First-principles data

According to r2SCAN meta-GGA, RbMn5Se8 (C2/m, no. 12) has a nearest neighbours (Mn–Se) of 2.52 Å and a nearest neighbours (Rb–Se) of 3.55 Å. At the r2SCAN meta-GGA level, HfZrTiNi3PdAs4 (Pm) shows a nearest neighbours (Ni–As) of 2.33 Å, a nearest neighbours (Pd–As) of 2.49 Å, a nearest neighbours (Ti–As) of 2.54 Å, a nearest neighbours (Zr–As) of 2.72 Å and a nearest neighbours (Hf–As) of 2.76 Å. According to r2SCAN meta-GGA, K2U7O22 (Pbam, no. 55) has a nearest neighbours (U–O) of 1.77 Å and a nearest neighbours (K–O) of 2.77 Å. According to r2SCAN+rVV10, C26H32Cl4N4O2Pt (P-1, no. 2) has a nearest neighbours (H–C) of 1.08 Å, a nearest neighbours (N–C) of 1.30 Å, a nearest neighbours (C–O) of 1.32 Å, a nearest neighbours (C–C) of 1.39 Å, a nearest neighbours (N–Pt) of 2.07 Å and a nearest neighbours (Pt–Cl) of 2.33 Å. At the r2SCAN meta-GGA level, TiCoPdGa (F-43m, no. 216) shows a nearest neighbours (Co–Ga) of 2.62 Å, a nearest neighbours (Ti–Co) of 2.62 Å and a nearest neighbours (Ti–Pd) of 2.62 Å. At the r2SCAN meta-GGA level, Y3Co3Si7 (Amm2, no. 38) shows a nearest neighbours (Co–Si) of 2.14 Å and a nearest neighbours (Y–Si) of 2.95 Å. At the r2SCAN+rVV10 level, PbOsF7 (P-1, no. 2) shows a nearest neighbours (Os–F) of 1.88 Å and a nearest neighbours (Pb–F) of 2.29 Å. According to r2SCAN meta-GGA, CrRh6Zn5 (Cmmm, no. 65) has a nearest neighbours (Cr–Rh) of 2.57 Å and a nearest neighbours (Rh–Zn) of 2.58 Å.